* SiO2 on Si0.75Ge0.25(110) strained to Si, mean line of the regular Ge atoms inside the Si0.75Ge0.25 in a stack: PBEsol on HSE06 geometries (remark: one small model of the interface) std. dev. over atoms of the initial-state Ge 2p BE shift 0.03 eV